Calculated properties

Task: estimate the r2SCAN result for Ba6Cu2AuBi3 in Immm.
Answer: E_f -0.74 eV atom⁻¹

Q: What does r2SCAN+SOC give for rhombohedral Cd₅HgSSe₅ in R3 (remark: doubtful: it includes the strain energy of another functional's geometry)?
A: The E_f is -0.69 eV atom⁻¹.

Q: What does OFR2 give for monoclinic Mg₄VPAs₆ in Cm (remark: doubtful: it includes the strain energy of another functional's geometry)?
A: The E_f is -0.26 eV atom⁻¹.

Task: estimate the PBEsol result for orthorhombic titanium(III) oxide (Ti₂O₃) in Immm.
Answer: E_f -3.02 eV atom⁻¹
Experimentally, Ti2O3 (β, R-3c) has a formation enthalpy of -1520.9 kJ/mol (298 K).

Q: What does rMS-RPBEl give for tetragonal CuAu₂Zn intermetallic in P4/mmm?
A: The E_f is -0.18 eV atom⁻¹.

Q: What does optB88-vdW give for tetragonal ordered Sc₀.₆₂₅Al₀.₃₇₅N in P4mm (remark: doubtful: it includes the strain energy of another functional's geometry)?
A: The E_f is -1.82 eV atom⁻¹.

Task: estimate the BEEF-vdW result for cubic tantalum aluminum germanide (Ta₆AlGe) in Pm3̄.
Answer: E_f -0.12 eV atom⁻¹

Q: What does HSE06 give for IrPtSn4 in P4/mmm (remark: doubtful: it includes the strain energy of another functional's geometry)?
A: The E_f is -0.48 eV atom⁻¹.

Task: estimate the LDA result for AuInSn in P42/mmc.
Answer: E_f -0.16 eV atom⁻¹

Q: What does PBEsol give for cubic hafnium oxide (Hf₄O) in Pm3̄m?
A: The E_f is -1.10 eV atom⁻¹.

Task: estimate the r2SCAN result for MgCuGaSe3 in Cm.
Answer: E_f -0.84 eV atom⁻¹

Task: estimate the PBEsol result for CaMgSn2O6 in R3.
Answer: E_f -2.24 eV atom⁻¹

Task: estimate the SevenNet-0+D3(BJ) (machine-learned potential) result for monoclinic TaNb₂S₆H₃ in Cm.
Answer: E_f -0.94 eV atom⁻¹

Task: estimate the PET-OMAD-S (machine-learned potential) result for Li3Lu2ScPt3Sn3 in Imm2.
Answer: E_f -0.91 eV atom⁻¹

Task: estimate the PBEsol result for monoclinic zirconium hafnium oxide (ZrHf₂O₆) in Cm (remark: doubtful: two programs disagree under PBEsol).
Answer: E_f -3.38 eV atom⁻¹

Q: What does LDA give for tetragonal AlHCl in I4/mmm?
A: The E_f is -0.35 eV atom⁻¹.

Q: What does PBEsol give for monoclinic barium strontium calcium oxide (BaSrCa₃O₅) in Cm?
A: The E_f is -2.84 eV atom⁻¹.

Q: What does SevenNet-l3i5 (machine-learned potential) give for monoclinic ordered LaSn₀.₂₅Ge₀.₇₅ in Cm?
A: The E_f is -0.83 eV atom⁻¹.

Task: estimate the RPA@r2SCAN result for K2CN2 in C2/m.
Answer: E_f -0.52 eV atom⁻¹

Q: What does optB88-vdW give for monoclinic CsKWO₂F₄ in Cm?
A: The E_f is -2.84 eV atom⁻¹.

Task: estimate the PBEsol result for orthorhombic cesium palladium selenide (Cs₂PdSe₂) in Immm.
Answer: E_f -0.91 eV atom⁻¹

Q: What does PBEsol give for monoclinic gold cadmium aluminum sulfide (AuCdAlS₃) in Cm?
A: The E_f is -0.60 eV atom⁻¹.

Q: What does PET-MAD-S 1.6 (machine-learned potential) give for monoclinic Li₂InAlSeS₃ in Cm?
A: The E_f is -1.28 eV atom⁻¹.

Task: estimate the LDA result for orthorhombic CrFePt₂Pd₂Cu₂ in C222 (remark: not the ground state; doubtful: it includes the strain energy of another functional's geometry).
Answer: E_f -0.05 eV atom⁻¹

Q: What does PBEsol give for monoclinic ZrPbTeSe₆ in Cm?
A: The E_f is -0.45 eV atom⁻¹.

Q: What does SevenNet-l3i5 (machine-learned potential) give for rhombohedral SrSbO₃ in R3̄?
A: The E_f is -2.03 eV atom⁻¹.

Q: What does PBEsol+D3(BJ) give for rhombohedral potassium gold chloride (KAuCl₂) in R3̄m (remark: doubtful: it relaxed to a cell whose proportions differ from the given one's by over 8%)?
A: The E_f is -1.05 eV atom⁻¹.

Q: What does PBEsol give for tetragonal YGe₂TaO₈ in I4̄?
A: The E_f is -2.48 eV atom⁻¹.

Q: What does rev-vdW-DF2 give for orthorhombic Ca₂CdAsSb in Cmc2₁ (remark: doubtful: it includes the strain energy of another functional's geometry)?
A: The E_f is -0.89 eV atom⁻¹.

Task: estimate the HSE06 result for triclinic ordered Ta₀.₅Nb₀.₅Mo₄ in P1̄.
Answer: E_f -0.10 eV atom⁻¹

Task: estimate the r2SCAN result for tetragonal LiCuInGaTe₄ in I4̄.
Answer: E_f -0.55 eV atom⁻¹

Q: What does r2SCAN give for Ti4NiPd in P4/mmm?
A: The E_f is -0.38 eV atom⁻¹.